Simulation summary

DFT (r2SCAN) predicts that Pb replacing Ga (Pb_Ga) in YGaAl2N4 (space group Pm, monoclinic) (1 in 4) has a cell length a of 5.384 Å, a length of lattice vector b of 3.331 Å, a c of 5.732 Å, a doped-site bond distance d_avg, averaged over the 4 nearest neighbours of 2.256 Å and a relative change in mean atomic volume of 3.424 %. DFT (r2SCAN) gives S replacing As (S_As) (site 6 of 8) in InAl3B4As8 (space group Cm, monoclinic) (1 in 24) a cell length a of 6.531 Å, a length of lattice vector b of 3.759 Å, a c of 24.93 Å, a doped-site bond distance d_avg, averaged over the 4 nearest neighbours of 2.608 Å and a relative change in mean atomic volume of 1.056 %.